Calculated properties

HoBi2O4I (P4/mmm) / DD-PBE0 / computed electronic band gap: 2.34 eV
CuGe₂P₃ (Cc) / r2SCAN / computed electronic band gap: 0.19 eV [expt.: CuGe2P3 (phase not stated): band gap = 0.9 eV (298 K)]